In experiments on Hf2La2O7 (Fd-3m), the linear thermal expansion coefficient is 8.76 10⁻⁶/K.
Q: What does r²SCAN give for Hf₂La₂O₇ pyrochlore?
A: The direction-averaged CLTE at 300 K (full QHA with r2SCAN) is 9.6 10⁻⁶/K and the degree of cancellation of the positive thermal expansivity contribution by negative-γ phonon modes at T = 300 K (r2SCAN meta-GGA) is 0.00 %.

Task: estimate the r²SCAN result for a neutral Ca vacancy in Ca2Rh2As in C2/c.
Answer: M_tot(with vacancy) − M_tot(pristine) 0.00 μB

Task: estimate the r²SCAN result for Au₁₆PdY₁₅ in Fm3̄m.
Answer: enthalpy of formation -0.89 eV per atom

Task: estimate the r2SCAN+rVV10 result for NbPtTe₅ in Cmcm.
Answer: magnetic moment 0.00 μB/atom